## freestanding (110)-oriented rutile TiO2 (P42/mnm) film 6 cation layers thick, 2×1 cell, bare, doped with 2 Sc for Ti and 1 O vacancy per 38 Å² cell, dopants in the second cation layer
one-shot HSE06 on r²SCAN+rVV10 orbitals and geometries results
remark: the same calculation in r2SCAN+rVV10 missed its lab check
segregation energy from the film's middle (negative if favorable): -0.228 eV per Sc

## free-standing 6-cation-layer (0001) slab of hexagonal P-3m1 La2O3, indexed on a 3.9 × 3.9 × 6.1 Å cell, 2×2 cell, bare, doped with 1 Sc for La per 53 Å² cell, dopants in the outermost cation layer
PBEsol on r²SCAN+rVV10 geometries results
remark: the same calculation in r2SCAN+rVV10 missed its lab check; includes a lasting rearrangement of the host
segregation energy from the film's middle (negative if favorable): -0.129 eV per Sc